Computed values

InAlO3 (R3c)
functional: CAM-B3LYP+SOC
calculated bandgap energy: 7.30 eV

hexagonal SrHSI (P63mc, No. 186), in the unit cell of SrHSBr
functional: DFT (r2SCAN)
calculated bandgap energy: 4.22 eV

open-framework Si (Si24)
functional: hybrid DFT (HSE06)
calculated bandgap energy: 1.08 eV
observed: band gap = 1.3 eV (open-framework Si24, quasidirect)

tetragonal ZrSi3C4 (P-4m2, No. 115), in the unit cell of TiSi3C4
functional: hybrid DFT (HSE06)
calculated bandgap energy: 1.20 eV